Calculated properties

the Σ51 (1 1 10)[1-10] symmetric tilt grain boundary in bcc W; r2SCAN meta-GGA; minimum W-W internuclear distance 2.45 Å